{"compound": "Mg4Zr4Pd7Pt", "space_group": "Cm", "method": "SevenNet-0 (machine-learned potential)", "formation energy [eV per atom]": -0.69}
{"compound": "LaY₄AlO₉", "space_group": "No. 8", "method": "SCAN", "remark": "doubtful", "hole mass (harmonic mean over directions) [m_e]": 1.935}
{"compound": "SrMnSeO6", "space_group": "P312", "method": "PBEsol+SOC", "calculated band gap [eV]": 0.61}
{"compound": "PdTa₂O₆", "space_group": "No. 113", "method": "SevenNet-0 (machine-learned potential)", "remark": "without LO-TO splitting", "highest zone-center phonon [cm⁻¹]": 862}
{"compound": "Na₂CuF₄", "space_group": "No. 14", "method": "vdW-DF", "largest spin moment on one atom [μB]": 0.667}
{"compound": "SnMo₂S₄Te₂", "space_group": "No. 156", "method": "rev-vdW-DF2", "formation energy [eV per atom]": -0.42}
{"compound": "CsLi₃Ta₄Se₁₂", "space_group": "No. 204", "method": "PBEsol", "formation energy [eV per atom]": -0.78}
{"compound": "ZnInGeAs₃", "space_group": "No. 8", "method": "HSE06", "remark": "doubtful", "calculated smallest direct gap [eV]": 0.297}